DFT results

the reaction cyclo[C(CCH3)CCHCHCH]* → cyclo[CCCHCHCH]* + CH3C* on Si-terminated CoSi2(111) by r2SCAN+rVV10//rev-vdW-DF2 (remark: the same calculation in rev-vdW-DF2 missed its lab check) -> activation energy from the adsorbed reactant 1.35 eV
surface dissociation step Sc(C2H5)Cl2* + * → Sc(C2H4)Cl2* + H* on Al/Sc-terminated Al3Sc(111) by RPBE//rev-vdW-DF2 (remark: the barrier may be too low, as DFT didn't follow the whole path) -> activation energy from the adsorbed reactant 0.79 eV
Ni(CH2CHCH)* dissociation to Ni* + CH2CHCH* over Al/Ni-terminated NiAl(110) by r2SCAN+rVV10//rev-vdW-DF2 (remark: the same calculation in rev-vdW-DF2 missed its lab check) -> activation energy from the adsorbed reactant 1.04 eV
reaction Ta(HN(CH3)2)(N(CH3)2)(NH)* → Ta(N(CH3)2)(NH)* + HN(CH3)2* on N-terminated ε-TaN(10-11) by optB88-vdW//rev-vdW-DF2 (remark: the same calculation in rev-vdW-DF2 missed its lab check) -> activation energy from the adsorbed reactant 1.31 eV
reaction Cu(hfac)* → Cu(CF3C(O)CC(CF3)O)* + H* on Cu(111), hfac: hexafluoroacetylacetonate by r2SCAN+rVV10//rev-vdW-DF2 (remark: the same calculation in rev-vdW-DF2 missed its lab check) -> activation energy from the adsorbed reactant 2.36 eV
BCl2* → BCl* + Cl* on Mo(110) by optB88-vdW//rev-vdW-DF2 (remark: the same calculation in rev-vdW-DF2 missed its lab check) -> activation energy from the adsorbed reactant 0.05 eV
the reaction CHNH2* → CHNH* + H* on Ir(111) by r2SCAN+rVV10//rev-vdW-DF2 (remark: the same calculation in rev-vdW-DF2 missed its lab check) -> activation energy from the adsorbed reactant 1.24 eV
reaction Al(hfac)(CH3)2* → Al(hfac)(CH3)* + CH3* on Rh(111), hfac: hexafluoroacetylacetonate by RPBE//rev-vdW-DF2 (remark: a bond is so stretched that an adsorbate may be little more than its pieces; the barrier may be far too high, as the path may not begin at the reactant's lowest pose; the path may not begin at the reactant's pose; the reactant is unbound in this method, so this means little) -> activation energy from the adsorbed reactant 0.29 eV
PH* dissociation into H* + P* over Si-terminated PtSi(011) (axis order b < a < c) by optB88-vdW//rev-vdW-DF2 (remark: the same calculation in rev-vdW-DF2 missed its lab check) -> activation energy from the adsorbed reactant 0.61 eV
Hf(NH2)Cl* dissociation into HfCl* and NH2* on the Hf/N-terminated HfN(100) surface by optB88-vdW//rev-vdW-DF2 (remark: the same calculation in rev-vdW-DF2 missed its lab check; the program warned about an electronic state) -> activation energy from the adsorbed reactant 1.51 eV
CCHCHCCHC* dissociation into CHCCHCHC* and C* on Ru(10-11) by optB88-vdW//rev-vdW-DF2 (remark: the same calculation in rev-vdW-DF2 missed its lab check; the barrier may be too low, as DFT didn't follow the whole path) -> activation energy from the adsorbed reactant 1.32 eV
formation of MoO2(NH)Br2* and H* from MoO2(NH2)Br2* on the Mo/N-terminated β-Mo2N(001) slab by rev-vdW-DF2 (remark: this method missed its lab check) -> activation energy from the adsorbed reactant 1.62 eV
reaction Ti(CH3CH(CH3)O)4* → Ti(CH3CH(CH3)O)3(CH3C(CH3)O)* + H* on Al-terminated Al3Ti(110) precovered with 5.9 CH3 per nm², 1.87 nm² cell by r2SCAN+rVV10//rev-vdW-DF2 (remark: the same calculation in rev-vdW-DF2 missed its lab check on clean surfaces' barriers; an adsorbed state may be short-lived; the barrier may be too low, as DFT didn't follow the whole path) -> activation energy from the adsorbed reactant 1.30 eV
*RuCl(CO)3 → *RuCl(CO)2 + *CO on the Al-terminated (100) facet of RuAl by r2SCAN+rVV10//rev-vdW-DF2 (remark: the same calculation in rev-vdW-DF2 missed its lab check; the saddle has no imaginary mode on a rigid slab) -> activation energy from the adsorbed reactant 0.59 eV
the reaction Al(N(CH3)2)Br* → AlBr* + N(CH3)2* on Al-terminated Al3Ta(110) by rev-vdW-DF2 (remark: this method missed its lab check) -> activation energy from the adsorbed reactant 1.14 eV
Ir(CH2CHCH2)2* → Ir(CH2CHCH2)* + CH2CHCH2* step on the Si-terminated IrSi(011) surface, indexed with b < a < c by optB88-vdW//rev-vdW-DF2 (remark: the same calculation in rev-vdW-DF2 missed its lab check; the barrier may be too low, as DFT didn't follow the whole path) -> activation energy from the adsorbed reactant 0.31 eV
AlClF2(ads) → AlF2(ads) + Cl(ads) on Al-terminated γ-TiAl(110) by optB88-vdW//rev-vdW-DF2 (remark: the same calculation in rev-vdW-DF2 missed its lab check) -> activation energy from the adsorbed reactant 0.50 eV, saddle-point energy with respect to the gaseous reactant -1.74 eV
loss of SiH from adsorbed cyclo[C(CH2CH3)(SiH)CHCHCHCH] to give EtCp(ads) and SiH(ads) on CsCl-type RuSi(110) with a terminating layer of Ru and Si by RPBE//rev-vdW-DF2 -> activation energy from the adsorbed reactant 0.63 eV
reaction CH* → C* + H* on Si-terminated hexagonal MoSi2(10-11) by rev-vdW-DF2 (remark: this method missed its lab check) -> activation energy from the adsorbed reactant 1.59 eV
reaction CHNH* → HCN* + H* on Si-terminated ZrSi2(021) (axes c < a < b) by optB88-vdW//rev-vdW-DF2 (remark: the same calculation in rev-vdW-DF2 missed its lab check) -> activation energy from the adsorbed reactant 1.22 eV
the reaction CHCCHCC* → CHCC* + CHC* on Al/Ir-terminated IrAl(110) by RPBE//rev-vdW-DF2 -> activation energy from the adsorbed reactant 2.31 eV
CH4_ad → CH3_ad + H_ad on RhSi(011) (MnP-type, Si-terminated, axes b < a < c) by RPBE//rev-vdW-DF2 -> activation energy from the adsorbed reactant 1.34 eV, saddle-point energy with respect to the gaseous reactant 1.43 eV
the reaction CH3CH2CH2* → CH3CHCH2* + H* on N/Ti-terminated TiN(100) by optB88-vdW//rev-vdW-DF2 (remark: the same calculation in rev-vdW-DF2 missed its lab check) -> activation energy from the adsorbed reactant 1.08 eV
elementary step SiI2* → SiI* + I* on the Ni-terminated (100) surface of δ-Ni2Si (axes b < a < c) by r2SCAN+rVV10//rev-vdW-DF2 (remark: the same calculation in rev-vdW-DF2 missed its lab check; a bond is so stretched that an adsorbate may be little more than its pieces; the saddle has no imaginary mode on a rigid slab; the top lies below the separated reactants or products) -> activation energy from the adsorbed reactant -0.01 eV